## Pt5CdAs [P4/mmm], r2SCAN structure
r2SCAN with spin–orbit coupling + Boltzmann transport with a constant mean free path results
remark: the same calculation in r2SCAN missed its lab check
apparent carrier density from the size of the mean Hall coefficient at 295 K: 0.956 ×10²² cm⁻³
Hall mobility at 295 K per nm of mean free path: 3.87 cm²/(V s)

## polar o-ZrO$_2$ with 6.25% of the cations replaced by Ti, clamped to the polar phase's (111) plane at 0% biaxial strain, in its own lowest orientation, one quasi-random Zr30Ti2O64 cell
HSE06 on r2SCAN+rVV10 geometries results
remark: not checked against measurements
calculated band gap (counting any defect levels): 4.69 eV

## methylated a-SiO$_2$ slab modeling SiOCH, bearing 2.8 Si-CH$_3$ groups and 1.4 OH groups per nm², reaction O-H* + TiBr4 → O-TiBr3* + HBr at a full inhibitor layer of (dimethylamino)trimethylsilane (bound by SiMe3(NMe2) + H* → SiC3H9* + C2H7N; 0.7 per nm²), 1.45 nm² cell
rev-vdW-DF2//r2SCAN+rVV10 results
remark: not checked against measurements; one patch of a glass that a learned potential made; the slab may have a lower form
transition-state energy (relative to the separated reactants): 0.59 eV
activation barrier (from the adsorbed state): 1.05 eV
shift of the transition-state energy by the inhibitor (inhibited less uninhibited surface, each at its best site): 0.56 eV
reaction energy (from the separated reactants to the adsorbed products): 0.11 eV
reaction energy (from the separated reactants to the separated products): 0.47 eV

## free-standing (011) slab of monoclinic (P21/c) HfO$_2$ with 8 cation layers, with 2 × (O replaced by 2 F) on each face per 37 Å² cell
r2SCAN+rVV10 results
remark: not checked against measurements
mean bond length of F bound to 1 cation (at the surface): 1.89 Å
mean Bader charge of F bound to 1 cation (at the surface): -0.66 e
mean bond length of F bound to 2 cations (at the surface): 2.08 Å
mean Bader charge of F bound to 2 cations (at the surface): -0.73 e
mean bond length of F bound to 3 cations (at the surface): 2.24 Å
mean Bader charge of F bound to 3 cations (at the surface): -0.78 e

## fluorinated bixbyite In2O3(111), with 3.4 F per nm², ligand transfer F* + SiHCl(CH3)2 → H* + SiFCl(CH3)2, which hands H to a top In atom (originally bonded to 3 O and 3 F), 1.78 nm² cell
RPBE//r2SCAN+rVV10 results
remark: r2SCAN+rVV10 missed its lab check on barriers
activation barrier (from the adsorbed state): 1.08 eV
transition-state energy (relative to the separated reactants): 1.46 eV
reverse barrier (from the adsorbed products): 1.16 eV
overall barrier (largest rise from any state to a later one, desorption included): 1.46 eV

## single interstitial Cu atom in a-Na$_2$Si$_2$O$_5$, Fermi level at mid-gap
DD-PBE0 on r2SCAN geometries results
remark: not checked against measurements; a learned potential made the glass
most stable charge state: 1 e

## bare Pt(111) surface, reaction Hf(MeCp)2Me2 → Hf(MeCp)Me2* + MeCp* (Hf(MeCp)2Me2 = dimethylbis(methylcyclopentadienyl)hafnium), 1.07 nm² cell
rev-vdW-DF2//r2SCAN+rVV10 results
remark: r2SCAN+rVV10 missed its lab check on barriers; a higher saddle may lie on the way; a lower, reacted state exists; crowded by its periodic images; its electronic state is in doubt; the saddle may be that of another motion
activation barrier (from the adsorbed state): 0.11 eV

## aqueous cleavage of the Si-N bond of Si(OH)2-NH in the ring Si(OH)2NH(SiH2NH)3 (a cluster model of silicon nitride) by water, 3 further explicit waters, in pure water, associative path
PBE0-D3(BJ)/SMD//B3LYP-D4 results
remark: this method missed its lab check
Gibbs energy of the reactant complex relative to the separated reactants (25 °C): 6.0 kJ/mol
Gibbs energy of the first transition state relative to the separated reactants (Si-O forms, 25 °C): 65.1 kJ/mol
Gibbs energy of the first intermediate relative to the separated reactants (adduct, 25 °C): 61.1 kJ/mol
Gibbs energy of the second transition state relative to the separated reactants (3 H transfers, 25 °C): 79.0 kJ/mol
Gibbs energy of the second intermediate relative to the separated reactants (adduct, 25 °C): 42.1 kJ/mol
Gibbs energy of the third transition state relative to the separated reactants (Si-N breaks, 25 °C): 44.0 kJ/mol

## tungstenite (WS$_2$) [P6$_3$/mmc], As interstitial defect
r2SCAN+rVV10 results
remark: this charge state isn't settled
Bader charge of the As atom (defect charge +1): 0.70 e

## solid Rh(C5H7O2)3, molecular crystal, space group P21/c, 4 formula units per primitive cell, hypothetical packing copied from the Cr analogue
r2SCAN+rVV10//rev-vdW-DF2 results
remark: the same calculation in rev-vdW-DF2 missed its lab check on differences between like compounds; melting and decomposition are ignored
log10 of the vapor pressure in Pa (25 °C): -6.9
log10 of the vapor pressure in Pa (100 °C): -1.7
log10 of the vapor pressure in Pa (150 °C): 0.7
log10 of the vapor pressure in Pa (200 °C): 2.6
sublimation temperature at a vapor pressure of 1 Torr: 460 K

## monoclinic (P21/c) HfO2 with Sr on 6.25% of the cation sites and compensating vacancies on 3.12% of the O sites, stress-free, one quasi-random Hf30Sr2O62 cell
r2SCAN+rVV10 results
mean Born effective charge of Sr: 2.63 e
mean Born effective charge of Hf: 5.08 e
mean Born effective charge of O: -2.54 e

## first transition state in the aqueous cleavage of the Si-C bond of Si(CH2SiH3)2F-CH2SiH3 (a cluster model of SiC or SiCO) by acid hydrolysis with H3O⁺, 3 further explicit waters, etchant at 1 mol/L, direct path with no adduct; at this point: 2 H transfers
ωB97M-V/SMD//B3LYP-D4 results
Si-C Wiberg bond order (bond to the leaving group): 0.59
intrinsic atomic orbital charge on the central Si: 1.70 e
intrinsic atomic orbital charge on the leaving C: -1.09 e

## Al$_2$O$_3$ on (0001) GaN, O vacancy (charge 0; 2.7 Å into the amorphous Al2O3 from the interface at the Ga face (0001) of GaN; nearest its centre are Al at 1.4 Å, Al at 1.8 Å and Al at 1.9 Å) in a stack
PBEsol on HSE06 geometries results
remark: atoms' shifts narrowly missed their lab check; one small model of the interface; the glass has partly ordered
initial-state Al 2p binding-energy shift caused by the defect (one atom 1.4 Å from the defect's centre): -0.02 eV
initial-state Al 2p binding-energy shift caused by the defect (one atom 1.8 Å from the defect's centre): -0.50 eV
initial-state Al 2p binding-energy shift caused by the defect (one atom 1.9 Å from the defect's centre): 0.30 eV
initial-state O 1s binding-energy shift caused by the defect (one atom 1.9 Å from the defect's centre): 0.96 eV
initial-state O 1s binding-energy shift caused by the defect (one atom 2.4 Å from the defect's centre): 0.18 eV
initial-state O 1s binding-energy shift caused by the defect (one atom 2.7 Å from the defect's centre): -0.05 eV

## gas-phase dissociative electron attachment e⁻ + pyridine → C5H4N⁻ (SMILES [c]1ccncc1) + H
r2SCAN-D4//ωB97X-D3(BJ) results
remark: not checked against measurements
thermochemical threshold energy at 0 K: 3.31 eV

## the aqueous cleavage of the Si-N bond of Si(NH2)F2-N(SiH3)2 (a cluster model of silicon nitride) by acid hydrolysis with H3O⁺, 3 further explicit waters, etchant at 1 mol/L, associative path
ωB97M-V/C-PCM//B3LYP-D4 results
remark: this method missed its lab check; in ωB97M-V/SMD it lies below a neighboring minimum, so is no barrier from that side
Gibbs energy of the second transition state relative to the separated reactants (H transfer, 25 °C): -3.8 kJ/mol

## reactant complex (RC) for the ligand-exchange reaction SiHCl$_3$ + AlI$_3$ → SiCl$_3$I + AlHI$_2$ in the gas phase, singlet
PBE0-D3(BJ)//ωB97X-D3(BJ) results
remark: not checked against measurements
enthalpy at 298 K relative to the separated reactants: -31.8 kJ/mol